According to HSE, Rb4B6Sb11 (space group F23) has a calculated lowest direct bandgap of 1.05 eV, a crystallographic density D_x of 4.02 g/cm³ and a decomposition energy ΔE_d (compound minus competing phases) of 8 meV atom⁻¹. At the r²SCAN level, MgHf(BO3)2 (space group R-3) shows a calculated bandgap of 5.53 eV. According to r²SCAN, Cd₂MgAs₂ (space group I4₁/acd) (temperature: 300) has a largest principal value of the r2SCAN BTE lattice thermal conductivity tensor at 300 K of 0.79 W/(m·K), an isotropic average of the lattice thermal conductivity tensor at 300 K without isotopic disorder (phonon Boltzmann equation, r2SCAN meta-GGA) of 0.75 W/(m·K), a Γ_4ph/Γ_total of heat-carrying phonons at 300 K (r2SCAN, BTE) of 14.4 %, a thermal-conductivity-weighted median phonon mean free path at 300 K from r2SCAN BTE calculations of 43.1 nm, an aa component of the lattice thermal conductivity tensor at 300 K (BTE with r2SCAN force constants) of 0.79 W/(m·K) and a κ_lat,b (300 K, BTE, r2SCAN) of 0.79 W/(m·K). At the r²SCAN level, LiGaTiGeO6 (space group Cm) shows an optical dielectric constant calculated with r2SCAN of 4.32. According to r2SCAN+rVV10, ZnAl2GeSb4 (space group I-42m) has a bulk modulus B of 56 GPa. At the DD-r2SCANH with spin-orbit coupling level, TaAgI₆ (space group R-3) shows a DD-r²SCANH direct–fundamental gap difference E_g,dir − E_g of 0.13 eV. According to r²SCAN, Pd₄Ba₅S (space group P-4m2) has a net spin moment of 0.00 Bohr magnetons per atom. According to vdW-DF-cx, PaTe₅ (space group Cmcm) has a crystallographic density D_x of 7.92 g/cm³ and a N(E_F) of 0.664 per eV per atom.